First-principles data

formula  symmetry  case  theory  remark  result
YFe4Ge2  -  (100) slab, approximately 7 Å thick, with Pb on the outermost Ge sites  AM05  -  average DOS within approximately ±0.2 eV of the Fermi level 0.986 states/eV per atom; spin polarisation in the vicinity of the Fermi level -15.31 %; maximum site-projected spin moment 1.986 Bohr magnetons
monoclinic Fr6Ga8Sn  Cm  dopants close together  r²SCAN  -  cell length a 9.205 Å; unit cell dimension b 16.83 Å; unit-cell parameter c 14.41 Å; shortest Sn···Sn pair distance d_min 2.889 Å
scandium aluminate perovskite  Pnma  (1 0 0) face, 7.8 Å thin film  HISS  -  computed lowest direct bandgap 5.619 eV
TaW  R3  -  PET-MAD-S 1.6 (machine-learned potential)  -  mixing energy relative to Ta and W in the Pm-3n structure -27.80 meV per atom
beta-niobium subcarbide  -  (10-10) face, 15.6 Å thin film  rev-vdW-DF2  doubtful: it includes the strain energy of another functional's geometry  surface formation energy 3.3 J/m²
Y4CSeS2  P2/m  -  r2SCAN-L  doubtful: it includes the strain energy of another functional's geometry  heat of formation -1.8 eV per atom
cubic IrRhCuSi  F-43m  -  HSEsol  -  average DOS within approximately ±0.4 eV of the Fermi level 0.234 states/eV per atom
hexagonal Sc3RhAl3Sn2  P-62m  (10-10) face, 6.0 Å thin film  optB86b-vdW  -  average DOS within approximately ±0.2 eV of the Fermi level 0.676 states/eV per atom
rhombohedral SrPdZnGa  R3m  V_Sr⁰ center, supercell of 32 atoms  r²SCAN  -  mean outward displacement of first-shell atoms from the defect site -0.059 Å; greatest distance moved by any host atom 1.013 Å
trigonal Ga7AlN6P2  P3m1  V_P⁰ center (next to 4 Ga), relative to the pure elements, supercell of 48 atoms  HSE  doubtful: it includes the strain energy of another functional's geometry  ΔE_f -0.2 eV
orthorhombic Ba3Au  Cmcm  (1 1 0) face, 12.6 Å thin film  HSE  doubtful: it includes the strain energy of another functional's geometry  surface formation energy 0.4 J/m²
tavorite LiNiSO4F  -  V_Ni⁰ center (site 2 of 2), supercell of 32 atoms  r2SCAN-L  -  computed largest spacing between adjacent energy levels near the Fermi level 3.479 eV; computed highest occupied to lowest unoccupied eigenvalue gap 0.000 eV